First-principles data

At the DFT-HSE06 level, La2O3 in R-3c shows a lattice parameter a of 6.217 Å, a lattice parameter c of 15.71 Å, a mass density of 6.172 g/cm^3 and an average nearest-neighbour interatomic distance of 2.392 Å. Experimentally, La2O3 (hexagonal, P-3m1) has a density of 6.51 g/cm³ (X-ray). At the DFT-r2SCAN level, SrPb5Te6 in C2/m (at 4.5 GPa) shows a V/N of 32.4 Å³ per atom. At the DFT-r2SCAN level, Mg3SnTe4 in #121 shows a direction-averaged hole mass mh (harmonic mean) of 0.629 m₀. According to DFT-r2SCAN, SrPdAuSi2 in #22 has a V/N of 19.1 Å³ per atom.